First-principles data

Calculations on the Cs2KGaOS2 (010) surface in P2_1/c, no. 14 with DFT-r2SCAN yield a surface energy of 0.3 J m⁻².

Calculations on the Pd2AgZn (211) surface in I4/mmm, no. 139 with DFT-r2SCAN yield a surface energy of 1.4 J m⁻².